Simulation summary

formula, space group, case, functional, remark, result
hexagonal HfMn₆Sn₆, P6/mmm, isolated Au solute atom, r²SCAN, it replaces Sn, heat of solution at saturation 0.82 eV; change of volume 0.9 Å³ per solute atom
orthorhombic PbUO₂(SeO₃)₂, Pmc2₁, "nitrogen at the oxygen position, Wyck. 4c, x/a = 0.35, y/b = 0.35, z/c = 0.61", r2SCAN with HSE06 band edges, -, transition level above valence band (+3/+2) 0.60 eV; transition level below conduction band (+3/+2) 2.95 eV
wurtzite BeO, P63mc, B on Be's site next to F on O's site, r²SCAN, B_Be–F_O(-3) can rearrange into a lower defect; B_Be–F_O can rearrange into a lower defect, binding energy (positive if they attract) (B_Be(-2) + F_O(-1) → B_Be–F_O(-3)) 2.88 eV
rhombohedral Y₃Ag₂Al₇, R3̄m, "(101̄1) slab, outermost layer a half-occupied layer of Y, subsurface Al", r²SCAN, -, work function 3.3 eV
CdZn7Se8, F-43m, "interstitial H, in the growth that favours it most", r2SCAN with HSE06 band edges, -, formation energy with Fermi level in mid gap 1.92 eV
tetragonal Zn₄O₃S, I4̄2m, "(102) slab, outermost layer Zn, subsurface Zn₂O₃S, from the bulk band edges", HSE, -, ionization energy 6.9 eV
monoclinic Ac₃Si₂S₈I, C2/c, "fluorine at the sulfur position, Wyckoff site 8f, x = 0.07, y = 0.15, z = 0.54, optimal growth conditions for forming this defect", r2SCAN+rVV10 with HSE06 band edges, -, formation energy with Fermi level in mid gap 0.98 eV
trigonal NiIrF₆, P3̄1c, "(101̄2) slab, outermost layer 2 F, subsurface 2 F, from the bulk band edges", r²SCAN, -, ionization energy 7.4 eV
NaCl-type neodymium nitride, -, "(210) slab, outermost layer NdN, subsurface NdN, from the bulk band edges", r²SCAN, 4f levels left out, ionization energy 3.1 eV
orthorhombic Ba₄In₆O₁₃, Iba2, "(130) slab, outermost layer O, subsurface InO, O and Ba", r²SCAN, -, surface energy 1.2 J/m2
ErIrGe2, Immm, "(001) surface, ending in half a plane of Er over 2 Ge", r²SCAN, -, work function 2.9 eV
Y₂Mo₁.₂₅Ti₀.₇₅O₇, I4₁/a, random solid solution, r2SCAN+U, -, volume 12 Å³/atom